PBE+D3(BJ) run on scandium monoselenide (ScSe) (P-3m1), +2% biaxial strain in the (0001) plane, other dimensions held finished: near-Fermi-level density of states (DOS, window half-width ≈ 0.4 eV) = 0.477 states/eV per atom, E_strain = 7.148 meV per atom, mean in-plane stress σ_∥ (positive = tensile) = 2.593 GPa
GFN1-xTB (tight binding) run on InGaAl3As5 (Imm2) finished: atomic volume = 23 Å^3/atom
PBE run on KYAg8 (C2/m) finished: formation energy per atom = 0.0 eV/atom
MACE-MPA-0 (machine-learned potential) run on YIn2N3 (Immm) finished: formation energy per atom = -0.4 eV/atom
PET-OMat-S (machine-learned potential) run on Nb5C6 (P63/mcm) finished: atomic volume = 12 Å^3/atom
LDA run on silicon carbide (SiC) (Pmm2), +3% biaxial strain in the (100) plane finished: near-Fermi-level density of states (DOS, window half-width ≈ 0.4 eV) = 0.149 states/eV per atom
PBE run on InHgAsS3 (Cc), +1.5% biaxial strain in the (001) plane, other dimensions held (remark: doubtful) finished: CBM effective mass = 0.56 m0
r2SCAN+D3(BJ) run on W2MoReS8 (P-6m2) finished: near-Fermi-level density of states (DOS, window half-width ≈ 0.4 eV) = 0.206 states/eV per atom, spin polarisation near the Fermi level = 44.25 %, maximum local spin moment = 0.534 Bohr magnetons